Calculated properties

PBEsol predicts that Ag3KRb2Sb2 [R-3m] has a mean electron mass of 0.31 electron masses.
LDA predicts that carbon dioxide (CO2) [P42/mnm] (1.5 GPa) has a mean electron mass of 1.20 electron masses.
rev-vdW-DF2 predicts that HfTeSe4 [C2/m] has a mean electron mass of 0.12 electron masses.
r²SCAN gives BiPb2TaO6 [I4/m] a mean electron mass of 0.41 electron masses.
r²SCAN predicts that Rb2Pt4SeS5 [Cm] has a mean electron mass of 0.47 electron masses.
r²SCAN gives Na2PTe4Tl [I-42m] a mean electron mass of 0.78 electron masses.
SCAN+rVV10 predicts that Be2Mg3Se2Te3 [R3m] ((0001) in-plane biaxial strain of +2%) has a mean electron mass of 0.25 electron masses.
LDA predicts that C4H4AlI3N2 [P-1] (at the lattice parameters of C4H4GaI3N2) (remark: doubtful) has a mean electron mass of 4.66 electron masses.
PBEsol predicts that BiCd2O6Sb [R-3] has a mean electron mass of 0.33 electron masses.
r2SCAN+D3(BJ) gives Sc2BiSbS6 [Cm] (on the lattice of Sc2BiSbSe6) a mean electron mass of 0.65 electron masses.
r²SCAN predicts that CrF6Pt [P-1] (at the lattice parameters of CuPtF6) (remark: doubtful) has a mean electron mass of 1.60 electron masses.
PBEsol predicts that ordered CdSe0.2Te0.8 [I-4m2] has a mean electron mass of 0.05 electron masses.